Simulation summary

compound, space group, case, functional, remark, γ_surf [J/m^2], measured
PtK2C2, "P-3m1, No. 164", "(11-20) face, 10.2 Å thin film", r²SCAN, -, 0.43, -
Ga2Ni3Sb2, "C2/m, No. 12", "(001) face, 10.3 Å thin film", LDA, doubtful: it includes the strain energy of another functional's geometry, 0.78, -
Ni3Ir, "R-3m, No. 166", "(11-20) face, 7.8 Å thin film", r²SCAN+rVV10, doubtful: it includes the strain energy of another functional's geometry, 2.80, -
Hf3ZrCN, Amm2, "(010) surface, 11.3 Å film", PET-OMat-S (machine-learned potential), -, 1.73, -
AlGaIn2As3P, "Cm, No. 8", "(010) face, 10.3 Å thin film", PET-MAD-S 1.6 (machine-learned potential), -, 0.68, -
SnPb2S2Se, "Cm, No. 8", "(010) face, 6.4 Å thin film", SevenNet-0 (machine-learned potential), -, 0.32, -
WNbC, "P3m1, No. 156", "(11-20) face, 7.7 Å thin film", LDA, doubtful: it includes the strain energy of another functional's geometry, 3.78, -
Mo2Hf2CN, "Cmmm, No. 65", "(100) face, 3.5 Å thin film", PET-OMat-S (machine-learned potential), -, 1.89, -
matlockite-type BaFCl, "P4/nmm, No. 129", "(100) face, 6.6 Å thin film", vdW-DF-cx, doubtful: it includes the strain energy of another functional's geometry, 0.66, -
NbTa, "Cmmm, No. 65", "(010) face, 11.6 Å thin film", PET-OMAD-S (machine-learned potential), -, 2.30, -
Fe2C, Pnnm, "(001) surface, 7.0 Å film", GGA-PBEsol, -, 2.97, -
AuGa2, Fm-3m, "(110) surface, 6.6 Å film", PET-OMat-S (machine-learned potential), -, 0.62, -
CdZnSe2, P3m1, "(11-20) surface, 12.4 Å film", r²SCAN, -, 0.29, -
AlMg, "R-3m, No. 166", "(10-10) face, 14.0 Å thin film", MEAM (force field), -, 0.65, -
body-centered cubic Nb, -, "(111) face, 7.5 Å thin film", LDA, -, 2.74, "Nb (Im-3m): mean surface energy 2.1 J/m² (high temperature, printed temperature unit doubtful)"
CrB-type ZrSi, -, "(110) face, 14.0 Å thin film", LDA, doubtful: it includes the strain energy of another functional's geometry, 2.75, -
In3AlGaN2As3, Cm, "(010) surface, 7.8 Å film", LDA, doubtful: it includes the strain energy of another functional's geometry, 0.62, -
theta-TaN, P-6m2, "(11-20) surface, 7.3 Å film", GGA-PBEsol, -, 3.45, -
WVSi4, "Cmmm, No. 65", "(010) face, 11.7 Å thin film", LDA (VWN), doubtful: it includes the strain energy of another functional's geometry, 2.62, -
alpha-Bi2O3, "P21/c, No. 14", "(100) face, 10.8 Å thin film", GGA-PBEsol, -, 0.55, -
rocksalt PbTe, -, "(001) face, 19.7 Å thin film", r²SCAN+rVV10, doubtful: it includes the strain energy of another functional's geometry, 0.33, -
Pt2Nb, "Immm, No. 71", "(110) face, 9.1 Å thin film", r²SCAN, doubtful: it includes the strain energy of another functional's geometry, 1.91, -
HfZrSe4, I-4m2, "(100) surface, 10.5 Å film", GGA-PBE, doubtful: it includes the strain energy of another functional's geometry, 0.16, -
Ta2O5, "Cmmm, No. 65", "(010) face, 19.5 Å thin film", GGA-PBEsol, -, 0.76, -
SnGeO4, "I41/a, No. 88", "(001) face, 5.4 Å thin film", CHGNet 0.3.0 (machine-learned potential), -, 0.35, -
NiPdSi2, "P21, No. 4", "(100) face, 13.5 Å thin film", GGA-PBEsol, -, 1.08, -
SnPb4S5, "R-3m, No. 166", "(11-20) face, 4.2 Å thin film", GGA-PBE, -, 0.15, -
NbTaO5, "P21/m, No. 11", "(010) face, 9.6 Å thin film", CHGNet 0.3.0+D3(BJ) (machine-learned potential), -, 0.75, -
PdPtGeSi, "Pmc21, No. 26", "(010) face, 12.2 Å thin film", vdW-DF-C09, doubtful: it includes the strain energy of another functional's geometry, 1.89, -
PtCuAl4, P4/mmm, "(101) surface, 13.4 Å film", r²SCAN, doubtful: it includes the strain energy of another functional's geometry, 1.34, -
ZrSiC2, "P63mc, No. 186", "(11-20) face, 6.6 Å thin film", GGA-PBE, -, 1.16, -
MoCaO4, "I41/a, No. 88", "(001) face, 5.5 Å thin film", GGA-PBE, doubtful: it includes the strain energy of another functional's geometry, 0.37, -